Simulation summary

At the DFT-r2SCAN level, a Zn atom (bonded to 4 O; 3.34 Å from the defect) at an O vacancy (charge +2; the missing O was bonded to 1 In, 1 Ga and 1 Zn; nearest metals Zn at 2.0 Å, In at 2.3 Å, Ga at 2.9 Å, Zn at 3.2 Å and Ga at 3.3 Å) in amorphous InGaZnO4 of low density (4.75 g/cm³) (remark: not checked against measurements; a learned potential made the glass; without the cell's charged background, about 0.2 eV higher per unit of positive charge; with the core hole its sign may differ) shows an initial-state Zn 1s core-level shift (CLS) from the mean Zn binding energy in the defect-free film of 0.14 eV and an initial-state ΔBE(Zn 1s) vs. the same atom without the defect of 0.05 eV.
According to DFT-r2SCAN, a Zn atom (bonded to 4 O; to 5 O without the defect; 3.33 Å from the defect) at an O vacancy (charge +2; the missing O was bonded to 4 Zn; nearest metals Zn at 2.0 Å, Zn at 2.1 Å, Zn at 2.2 Å, Zn at 2.8 Å and Zn at 3.3 Å) in amorphous multicomponent oxide with In, Ga and Zn cations in a mole ratio of 1:1:4 (remark: not checked against measurements; a learned potential made the glass; without the cell's charged background, about 0.2 eV higher per unit of positive charge; with the core hole its sign may differ) has an initial-state Zn 1s core-level shift (CLS) from the mean Zn binding energy in the defect-free film of 0.44 eV and an initial-state ΔBE(Zn 1s) vs. the same atom without the defect of 0.17 eV.
According to DFT-r2SCAN, a Zn atom (bonded to 4 O; 2.40 Å from the defect) at interstitial H (charge -1; as H on metal; nearest metals Zn at 1.6 Å, Zn at 1.7 Å, Zn at 2.4 Å, Zn at 2.8 Å and Ga at 3.5 Å) in amorphous Ga-Zn oxide (Ga:Zn = 2:1) (remark: not checked against measurements; a learned potential made the glass; usually not the lowest form at this charge; includes a lasting rearrangement of the glass; without the cell's charged background, about 0.2 eV higher per unit of positive charge; with the core hole its sign may differ) has an initial-state Zn 1s core-level shift (CLS) from the mean Zn binding energy in the defect-free film of -0.24 eV and an initial-state ΔBE(Zn 1s) vs. the same atom without the defect of 0.01 eV.
At the DFT-r2SCAN level, a Zn atom (bonded to 4 O; 2.77 Å from the defect) at interstitial H (charge +1; as a hydroxyl; nearest metals Ga at 2.3 Å, Zn at 2.5 Å, In at 2.7 Å, Ga at 2.7 Å and Zn at 2.8 Å) in amorphous multicomponent oxide with In, Ga and Zn cations in a mole ratio of 2:1:1 (remark: not checked against measurements; a learned potential made the glass; without the cell's charged background, about 0.2 eV higher per unit of positive charge; with the core hole its sign may differ) shows an initial-state Zn 1s core-level shift (CLS) from the mean Zn binding energy in the defect-free film of 0.23 eV and an initial-state ΔBE(Zn 1s) vs. the same atom without the defect of 0.10 eV.
At the DFT-r2SCAN level, a Zn atom (bonded to 4 O; 2.34 Å from the defect) at interstitial H (charge +1; as a hydroxyl; nearest metals Zn at 2.3 Å, Zn at 2.4 Å, Zn at 2.4 Å, Zn at 2.5 Å and Zn at 2.9 Å) in amorphous In-Zn oxide (In:Zn = 1:5) (remark: not checked against measurements; a learned potential made the glass; includes a lasting rearrangement of the glass; without the cell's charged background, about 0.2 eV higher per unit of positive charge; with the core hole its sign may differ) shows an initial-state Zn 1s core-level shift (CLS) from the mean Zn binding energy in the defect-free film of -0.13 eV and an initial-state ΔBE(Zn 1s) vs. the same atom without the defect of 0.12 eV.
At the DFT-r2SCAN level, a Zn atom (bonded to 4 O; 3.04 Å from the defect) at an O vacancy holding one H (charge +1; as H on metal; the missing O was bonded to 2 In and 2 Zn; nearest metals In at 2.1 Å, Zn at 2.2 Å, Zn at 2.6 Å, In at 2.6 Å and Zn at 3.3 Å) in a-InZnO (In:Zn = 2:1) (remark: not checked against measurements; a learned potential made the glass; without the cell's charged background, about 0.2 eV higher per unit of positive charge; with the core hole its sign may differ) shows an initial-state Zn 1s core-level shift (CLS) from the mean Zn binding energy in the defect-free film of 0.23 eV and an initial-state ΔBE(Zn 1s) vs. the same atom without the defect of 0.03 eV.
At the DFT-r2SCAN level, a Zn atom (with a share of the trapped electrons; neighbours O at 1.95, 2.09 and 2.10 Å; nearest metal Zn at 2.46 Å; 3.05 Å from the defect) at interstitial H (charge -1; as a hydroxyl; nearest metals Zn at 2.5 Å, Zn at 2.6 Å, Zn at 2.7 Å, Zn at 3.0 Å and Zn at 3.0 Å) in a-GaZnO (Ga:Zn = 1:5) (remark: not checked against measurements; a learned potential made the glass; it may ionize in a larger cell; metals trap two of the electrons, and in HSE06 such forms are almost never as stable as charge +1; without the cell's charged background, about 0.2 eV higher per unit of positive charge; with the core hole its sign may differ) shows an initial-state Zn 1s core-level shift (CLS) from the mean Zn binding energy in the defect-free film of -0.02 eV and an initial-state ΔBE(Zn 1s) vs. the same atom without the defect of 0.82 eV.
At the DFT-r2SCAN level, a Zn atom (bonded to 4 O; to 5 O without the defect; 2.42 Å from the defect) at an O vacancy (charge +2; the missing O was bonded to 1 In and 3 Zn; nearest metals Zn at 1.8 Å, Zn at 2.4 Å, Zn at 2.5 Å, Zn at 2.9 Å and In at 3.2 Å) in amorphous In-Ga-Zn oxide (In:Ga:Zn = 5:1:6) (remark: not checked against measurements; a learned potential made the glass; without the cell's charged background, about 0.2 eV higher per unit of positive charge; with the core hole its sign may differ) shows an initial-state Zn 1s core-level shift (CLS) from the mean Zn binding energy in the defect-free film of 0.12 eV and an initial-state ΔBE(Zn 1s) vs. the same atom without the defect of -0.10 eV.